Simulation summary

Calculations on PtCl2(CO)2 + (CH3)2NNH2 → Pt(CH3N(CH3)NH)Cl(CO)2 + HCl (protonolysis, gas phase) with r²SCAN-D4//ωB97X-D3(BJ) (remark: the same calculation in ωB97M-V missed its lab check on activation energies) yield an activation enthalpy ΔH‡ at 298 K for the singlet pathway from isolated reactants of 109.1 kJ/mol. Calculations on the recoil ejection of H from the surface of rearranged form of amorphous InGaZnO4 with OH (kick along the outward normal to the H atom, which has 1 H-O bond to the surface and is outermost, 1.16 nm² cell at 0 K) with r²SCAN molecular dynamics (remark: not checked against measurements; a weaker kick sends it skimming sideways, and might free it in the end; a learned potential made the glass) yield an energy threshold for recoil-induced ejection (E_thr) of 5.89 eV and a threshold recoil energy / frozen-atom removal energy of 1.15. Calculations on a Be-on-Al substitution (Be(Al)) in sapphire (Al2O3) (charge +1, spin 1, about C1 symmetry, nucleus: Al with 6 O at 1.83 to 1.99 Å, 1.87 Å from the atom with the most spin) with r²SCAN on HSE06 geometries (remark: the isotropic part lacks core polarization) yield an isotropic hyperfine parameter a for ²⁷Al of -12.3 MHz and a b(²⁷Al) = (A_∥ − A_iso)/2 of 0.53 MHz. Calculations on the band of the Si-O stretch of OH bonded to Si (mixed with the motion of the slab's own bonds; the lower in wavenumber of 2 such; 4 modes per cell) at the reacting site before the step O-H* + SiMe3(NMe2) → O-SiMe2(NMe2)* + CH4 on amorphous SiO2 surface with 4.1 OH groups per nm² (A_cell = 1.5 nm²) with rev-vdW-DF2 (remark: such values missed their lab check in r2SCAN+rVV10; one small patch, and a learned potential made the glass) yield a harmonic freq. (intensity-weighted avg.) of 935 cm^-1. Calculations on the etch reaction CuCl(s) + C2H6(g) → Cu(C2H5)(g) + HCl(g) of CuCl in its bulk form (F-43m) with rev-vdW-DF2//r²SCAN+rVV10 (remark: only r2SCAN+rVV10 has a lab check's verdict) yield a total reaction energy per atom removed of 3.46 eV. Calculations on a Ga atom (bonded to 4 O; 3.83 Å from the defect) at interstitial H (charge -1; as H on metal; nearest metals In at 1.8 Å, In at 2.7 Å, Zn at 2.8 Å, Zn at 2.9 Å and Zn at 3.5 Å) in amorphous oxide with a metal composition of In:Ga:Zn = 2:1:1 with HSE06 on r²SCAN geometries (remark: such values missed their lab check; a learned potential made the glass; usually not the lowest form at this charge; the sign means little, as η is near 1) yield a ⁷¹Ga quadrupolar coupling constant C_Q of 17.3 MHz. With RPBE//r²SCAN+rVV10, we obtain for the etch step (*Si)3CF + HF(g) → (*Si)2CHF + *SiF (HF breaking the C-Si back bond) on 4H-SiC(000-1), with one F on each top C atom (0.98 nm² cell) (remark: not checked against measurements; on the hexagonally stacked one of this polytype's two terraces; other bonds change too) an E_rxn (product minus isolated reactants) of 2.84 eV. With r²SCAN+rVV10//rev-vdW-DF2, we obtain for the dissociation of adsorbed NH3 into NH2* and H* on Ru(10-15) bearing 1.2 2,4-dimethylpentadienyl per nm² (1.69 nm² cell, dmpd: 2,4-dimethylpentadienyl) (remark: the same calculation in rev-vdW-DF2 missed its lab check on clean surfaces' barriers) an activation energy from the adsorbed reactant of 0.91 eV and a reverse E_a relative to isolated adsorbed products of 1.47 eV. With HSE06, we obtain for a N–N defect pair (N(O)–N(O)) in hafnon (HfSiO4) (charge -1, spin 1/2, about C1 symmetry, nucleus: Si with 3 O at 1.62 to 1.63 Å and 1 N at 1.70 Å, 1.7 Å from the atom with the most spin) (remark: this charge is never the stable one) a spin density integrated over the atom's Voronoi cell of 0.013 electrons, an atomic s spin population ρ_s (PAW sphere) of -0.003 electrons, an atomic p spin population ρ_p (PAW sphere) of -0.003 electrons and an integrated d spin density inside the atomic PAW sphere of 0.009 electrons. With r²SCAN+rVV10//rev-vdW-DF2, we obtain for Zr(CH2)(CH3)(ads) → Zr(CH3)(ads) + CH2(ads) on Al-terminated ZrAl3-type ZrAl3(110) (remark: the same calculation in rev-vdW-DF2 missed its lab check; the saddle has no imaginary mode on a rigid slab) an activation energy from the adsorbed reactant of 1.04 eV. Calculations on a Ga atom (neighbours O at 1.83, 1.88 and 1.89 Å; H at 1.62 Å; nearest metal Zn at 2.82 Å; 1.62 Å from the defect) at an O vacancy holding one H (charge -1; as H on metal; the missing O was bonded to 1 Ga and 3 Zn; nearest metals Ga at 1.8 Å, Zn at 2.1 Å, Zn at 2.2 Å, Zn at 2.8 Å and Zn at 3.2 Å) in amorphous ternary oxide containing gallium and zinc in a mole ratio of 1 to 2 with HSE06 on r²SCAN geometries (remark: such values missed their lab check; a learned potential made the glass; metals trap two of the electrons, and in HSE06 such forms are almost never as stable as charge +1) yield a ⁷¹Ga quadrupolar coupling constant C_Q of 14.5 MHz and a quadrupolar asymmetry parameter η_Q of 0.37. Calculations on Ruddlesden-Popper Sr5Ti4O13 with 2 Sr replaced by Pb per 2 formula units (lowest in energy of the arrangements tried, relaxed to σ_ij = 0, P-1 space group) with r²SCAN+rVV10 (remark: not checked against measurements) yield a CN_eff(Pb) of 6.1, a maximum displacement of lead atoms from their ideal sites of 0.15 Å, an average Ti bond length of 1.950 Å, a shortest Ti bond length of 1.849 Å, a CN_eff(Ti) of 5.9 and a maximum displacement of titanium atoms from their ideal sites of 0.05 Å.